1. SnTiPb2O6 (space group P4mm), ε_biax = +1.2% in the (110) plane: PBE hole effective mass m_h* harmonically averaged over directions 0.640 m0
2. AlPb2TaO6 (space group Pmm2), on the lattice of ScPb2TaO6: r²SCAN (remark: doubtful) hole effective mass m_h* harmonically averaged over directions 0.728 m0
3. MoW3Te8 (space group Pmm2): GLLB-SC hole effective mass m_h* harmonically averaged over directions 0.514 m0
4. Mg2Cd3STe4 (space group Cm), -0.8% uniaxial strain along [010]: PBE hole effective mass m_h* harmonically averaged over directions 0.284 m0, elastic strain energy 0.299 meV/atom, σ (uniaxial, tension positive) -0.323 GPa
5. MoWO6 (space group Amm2), pressurized to 4.5 GPa: PBE (remark: doubtful) hole effective mass m_h* harmonically averaged over directions 1.600 m0
6. antimony(III) telluride, ultrathin sheet, uniaxially strained in-plane by +4%, normal to a shortest lattice vector, remaining dimensions unchanged: LDA hole effective mass m_h* harmonically averaged over directions 0.315 m0, elastic strain energy 2.706 meV/atom, in-plane uniaxial stress (+ tensile, − compressive) 0.530 N/m
7. chalcopyrite magnesium silicon phosphide (space group I-42d), uniaxially strained by +1.6% along [001], zero transverse strain: PBE hole effective mass m_h* harmonically averaged over directions 0.341 m0, elastic strain energy 1.264 meV/atom, σ (uniaxial, tension positive) 1.291 GPa
8. Ge3Sn3N8 (space group Pm): PBEsol (remark: doubtful) hole effective mass m_h* harmonically averaged over directions 2.605 m0
9. AlBiO3 (space group R3m), ε_biax = -1% in the (0001) plane: PBE hole effective mass m_h* harmonically averaged over directions 1.406 m0, elastic strain energy 2.878 meV/atom, avg. in-plane stress (+ = tension) -3.676 GPa
10. LuScO3 (space group R3m): PBEsol (remark: doubtful) hole effective mass m_h* harmonically averaged over directions 0.887 m0
11. Bi2ScSbS6 (space group R3m): PBE+D3(BJ) hole effective mass m_h* harmonically averaged over directions 0.634 m0
12. GaYN2 (space group R-3m): PBE hole effective mass m_h* harmonically averaged over directions 0.668 m0